## Cl$_{4}$W in C2/m
HSEsol results
net spin moment: 0.0 μB/atom

## CsCoCl3 in Pm-3m
r²SCAN+U+rVV10 results
net spin moment: 0.0 μB/atom

## HfCo5 in F-43m
r²SCAN results
net spin moment: 1.3 μB/atom

## KPt$_{2}$Si$_{2}$ in I4/mmm
r²SCAN results
volume: 19 Å3/atom